We ran r2SCAN on an O atom (bonded to 1 Ga and 3 Zn; 3.13 Å from the defect) at an O vacancy holding one H (charge -1; as H on metal; the missing O was bonded to 2 Ga and 1 Zn; nearest metals Ga at 1.2 Å, Ga at 1.8 Å, Zn at 2.1 Å, Ga at 3.4 Å and Ga at 3.7 Å) in amorphous Ga-Zn mixed oxide with a molar Ga-to-Zn ratio of 1:1 (remark: not checked against measurements; a learned potential made the glass; metals trap two of the electrons; without the cell's charged background, about 0.2 eV higher per unit of positive charge; with the core hole its sign may differ) and found that its initial-state O 1s binding-energy shift (relative to its element's mean in the defect-free film) is 0.20 eV and its initial-state O 1s binding-energy shift (relative to the same atom without the defect) is -0.34 eV.
When an O atom (of a hydroxyl; neighbours Ga at 1.96 Å (which has 5 O), Ga at 1.97 Å (5 O); H at 1.005 Å; 1.01 Å from the defect) at interstitial H (charge +1; as a hydroxyl; nearest metals Ga at 2.3 Å, Ga at 2.4 Å, Ga at 2.5 Å, Ga at 2.6 Å and Ga at 3.4 Å) in amorphous Ga-Zn oxide (Ga:Zn = 5:1) is calculated with r2SCAN (remark: not checked against measurements; a learned potential made the glass; includes a lasting rearrangement of the glass; without the cell's charged background, about 0.2 eV higher per unit of positive charge; with the core hole its sign may differ), the initial-state O 1s binding-energy shift (relative to its element's mean in the defect-free film) is 0.54 eV and the initial-state O 1s binding-energy shift (relative to the same atom without the defect) is 0.84 eV.
When an O atom (bonded to 2 In and 2 Zn; 3.13 Å from the defect) at an O vacancy with one H 2.7 Å away (charge -1; as H on metal; the missing O was bonded to 2 In and 2 Zn; the metals nearest to the vacant site are In at 1.7 Å, Zn at 1.9 Å, In at 2.0 Å, Zn at 2.7 Å and Ga at 3.6 Å) in amorphous 5:1:6 indium-gallium-zinc oxide is calculated with r2SCAN (remark: not checked against measurements; a learned potential made the glass; it may ionize in a larger cell; metals trap two of the electrons, and in HSE06 such forms are almost never as stable as charge +1; without the cell's charged background, about 0.2 eV higher per unit of positive charge; with the core hole its sign may differ), the initial-state O 1s binding-energy shift (relative to its element's mean in the defect-free film) is 0.10 eV and the initial-state O 1s binding-energy shift (relative to the same atom without the defect) is 0.06 eV.
When an O atom (bonded to 2 In and 1 Zn; 2.91 Å from the defect) at an O vacancy (charge 0; the missing O was bonded to 3 In and 1 Zn; nearest metals Zn at 1.8 Å, In at 1.8 Å, In at 2.5 Å, In at 2.7 Å and Zn at 3.8 Å) in amorphous In-Zn mixed oxide with a molar In-to-Zn ratio of 2:1 is calculated with r2SCAN (remark: not checked against measurements; a learned potential made the glass; with the core hole its sign may differ), the initial-state O 1s binding-energy shift (relative to its element's mean in the defect-free film) is -0.53 eV and the initial-state O 1s binding-energy shift (relative to the same atom without the defect) is -0.12 eV.
We ran r2SCAN on an O atom (bonded to 1 In and 2 Zn; 2.59 Å from the defect) at interstitial H (charge -1; as H on metal; nearest metals In at 1.9 Å, Zn at 2.0 Å, In at 2.2 Å, In at 3.2 Å and In at 3.2 Å) in amorphous In-Zn mixed oxide with a molar In-to-Zn ratio of 1:2 (remark: not checked against measurements; a learned potential made the glass; usually not the lowest form at this charge; without the cell's charged background, about 0.2 eV higher per unit of positive charge; with the core hole its sign may differ) and found that its initial-state O 1s binding-energy shift (relative to its element's mean in the defect-free film) is -0.32 eV and its initial-state O 1s binding-energy shift (relative to the same atom without the defect) is -0.30 eV.
We ran r2SCAN on an O atom (bonded to 1 Ga and 3 Zn; 3.34 Å from the defect) at an O vacancy (charge 0; the missing O was bonded to 4 Zn; nearest metals Zn at 1.6 Å, Zn at 1.8 Å, Zn at 1.8 Å, Zn at 2.9 Å and Zn at 3.1 Å) in amorphous 1:3:6 indium-gallium-zinc oxide (remark: not checked against measurements; a learned potential made the glass; with the core hole its sign may differ) and found that its initial-state O 1s binding-energy shift (relative to its element's mean in the defect-free film) is 0.62 eV and its initial-state O 1s binding-energy shift (relative to the same atom without the defect) is -0.12 eV.
We ran r2SCAN on an O atom (bonded to 4 Zn; 2.55 Å from the defect) at an O vacancy with one H 2.7 Å away (charge -1; as H on metal; the missing O was bonded to 4 Zn; the metals nearest to the vacant site are Zn at 1.6 Å, Zn at 1.7 Å, Zn at 1.7 Å, Zn at 2.8 Å and Zn at 3.1 Å) in amorphous In-Zn mixed oxide with a molar In-to-Zn ratio of 1:5 (remark: not checked against measurements; a learned potential made the glass; metals trap two of the electrons, and in HSE06 such forms are almost never as stable as charge +1; without the cell's charged background, about 0.2 eV higher per unit of positive charge; with the core hole its sign may differ) and found that its initial-state O 1s binding-energy shift (relative to its element's mean in the defect-free film) is 0.35 eV and its initial-state O 1s binding-energy shift (relative to the same atom without the defect) is 0.02 eV.
When an O atom (neighbours In at 2.11 Å (which has 5 O), In at 2.14 Å (5 O), In at 2.33 Å (6 O), In at 2.39 Å (6 O); 2.53 Å from the defect) at an O vacancy (charge +2; the missing O was bonded to 3 In; nearest metals In at 2.3 Å, In at 2.3 Å, In at 2.6 Å, In at 3.0 Å and In at 3.5 Å) in amorphous-phase In2O3 is calculated with r2SCAN (remark: not checked against measurements; a learned potential made the glass; includes a lasting rearrangement of the glass; without the cell's charged background, about 0.2 eV higher per unit of positive charge; with the core hole its sign may differ), the initial-state O 1s binding-energy shift (relative to its element's mean in the defect-free film) is 0.32 eV and the initial-state O 1s binding-energy shift (relative to the same atom without the defect) is 0.55 eV.